Q: What does DD-RSH-CAM with spin-orbit coupling give for defect chalcopyrite CdIn₂Se₄ (space group No. 82)?
A: The computed band gap is 2.1 eV.
As measured, it has a band gap of 1.3 eV (β, indirect, absorption edge).

Task: estimate the HSE06 result for BiMg₂InO₆ (space group No. 146).
Answer: computed band gap 3.0 eV

Q: What does r²SCAN+rVV10 give for Rb₂Ge₂Se₅ (space group No. 215)?
A: The computed band gap is 2.1 eV.

Q: What does HSE06 give for La₂Si₃O₉ (space group No. 176)?
A: The computed band gap is 6.1 eV.